Computed values

H_i defect near the interface of the h-BN/monolayer WSe2 heterostack, 3.3 Å into the h-BN from interface 2, bonded to 1 N at charge +1, bonded to 2 B at charge -1 by TASK (remark: one site in one model; a metastable level in HSE06; includes a wider rearrangement of the stack; not converged with the cell's size; the same calculation in HSE06 missed its lab check) → thermodynamic charge transition level ε(0/-1) relative to the valence band maximum of monolayer WSe2 0.39 eV
V_O + 2H defect close to the a-Al2O3/1L-WSe2 interface, in the amorphous Al2O3, 1.7 Å away from interface 1 by TASK (remark: one site in one model; a metastable level in HSE06; includes a wider rearrangement of the stack; the same calculation in HSE06 missed its lab check) → thermodynamic charge transition level ε(+2/+1) relative to the valence band maximum of monolayer WSe2 1.44 eV